At the GW (G0W0 from PBEsol) level, a neutral native S interstitial in CdZn₂S₃ (space group #160) (24-atom cell) shows a calculated widest DOS gap near the Fermi level EF of 2.101 eV and a calculated gap between the highest occupied and lowest unoccupied levels of 2.101 eV.

According to DFT-PBEsol, YScTa2Ir4Sb2P2 (space group Pm) has a ΔHf of -0.72 eV per atom.

At the GAM level, the (110) face of HgZn₂S₃ (space group #36) (7.6 Å film) shows an ionisation energy of 6.11 eV.

According to HSE06+D3, a 2D slab of HfSn₂Se₆ (space group #162) (3 layers) has an electron affinity χ of 5.58 eV.

At the DFT (r2SCAN) level, neutral Ge on the Si site (site 5 of 8) in ordered Si₀.₅Ge₀.₅ (space group #160) (48-atom cell, Si-rich) shows an energy of formation of -0.04 eV.

At the DFT-PBEsol level, the (001) face of Au₂Al (space group #62) (8.9 Å film) (remark: doubtful) shows a workfunction of 4.77 eV.

According to DFT (r2SCAN), a substitutional In impurity at the Cd site in stannite-type Cu₂CdSnTe₄ (1 in 4) has a length of lattice vector a of 6.277 Å, a length of lattice vector c of 12.40 Å, a mean distance between the dopant and its 4 nearest neighbours of 2.840 Å and a relative change in volume per atom of 0.959 %.

At the r2SCAN+rVV10 level, Pb substituting for Mg in Ca2MgCu2 (space group P-3m1) (1 in 6) shows a substitutional energy of -0.11 eV.